Calculated properties

twofold-coordinated N with a dangling bond (bonded to two Si) near Si3N4/GaN interfaces on polar GaN faces, 2.7 Å into the amorphous Si3N4 from interface 1, the Ga face, (0001), of GaN against Si3N4, total charge 0, reaction: N-H + H′2 → N-H′ + HH′
functional: HSE06
remark: one path at one site in one model; the bonds that change differ from those named; an end point may not be fully relaxed; more than one step, with one saddle converged; not checked against measurements
energy of the transition state relative to the neutral passivated site alone and H2 in the gas: 2.19 eV

N dangling bond (backed by two Si and one Ga) near the interface of Si3N4 on the polar faces of Al0.25Ga0.75N, 1.1 Å into the amorphous Si3N4 from interface 1, the metal face, (0001), of Al0.25Ga0.75N against Si3N4, total charge 0, reaction: N-H + H′2 → N-H′ + HH′
functional: r2SCAN+rVV10
remark: one path at one site in one model; an end point may not be fully relaxed; more than one step, with one saddle converged; not checked against measurements
energy of the transition state relative to the neutral passivated site alone and H2 in the gas: 3.45 eV